DFT results

Task: estimate the hybrid DFT (HSE06) result for a NbWMo(001) slab (#12) (film thickness 9.0 Å) (remark: doubtful: it includes the strain energy of another functional's geometry).
Answer: specific surface energy 3.34 J m-2

Task: estimate the PET-OMat-S (machine-learned potential) result for the (11-20) surface of CsMoTeO6 (P312) (5.4 Å film).
Answer: specific surface energy 0.24 J m-2

Q: What does HISS give for a Pb3CdSeTe3(010) slab (#8) (film thickness 6.6 Å) (remark: doubtful: it includes the strain energy of another functional's geometry)?
A: The specific surface energy is 0.40 J m-2.

Task: estimate the hybrid DFT (HSE06) result for a LaScZn2(110) slab (#123) (film thickness 7.3 Å) (remark: doubtful: it includes the strain energy of another functional's geometry).
Answer: specific surface energy 1.00 J m-2

Experiment gives Ni (Fm-3m) a mean surface energy of 2.28 J/m² (solid-vapor surface).
Task: estimate the DFT (PBEsol) result for a Ni(111) slab (film thickness 6.0 Å).
Answer: specific surface energy 2.29 J m-2

Task: estimate the DFT (PBEsol) result for a FrPbSb(110) slab (#12) (film thickness 8.6 Å).
Answer: specific surface energy 0.30 J m-2

Q: What does DFT-LDA give for a ScAgTe2(001) slab (#113) (film thickness 13.7 Å) (remark: doubtful: it includes the strain energy of another functional's geometry)?
A: The specific surface energy is 0.43 J m-2.

Task: estimate the DFT (r2SCAN) result for the (010) surface of MnSnSb2O8 (Cmmm) (10.2 Å film) (remark: not the ground state).
Answer: specific surface energy 0.69 J m-2

Task: estimate the DFT (r2SCAN) result for the (100) surface of CoGe2 (C2/m) (14.4 Å film).
Answer: specific surface energy 1.11 J m-2

Task: estimate the DFT (PBEsol) result for a Zr6N2O(001) slab (#58) (film thickness 9.7 Å).
Answer: specific surface energy 2.34 J m-2

Task: estimate the DFT (PBEsol) result for a Co2Pt2Cu(110) slab (#44) (film thickness 4.3 Å).
Answer: specific surface energy 1.92 J m-2

Q: What does optPBE-vdW give for the (110) surface of Sc5Pd4Zn (P4/mmm) (6.9 Å film) (remark: doubtful: it includes the strain energy of another functional's geometry)?
A: The specific surface energy is 1.31 J m-2.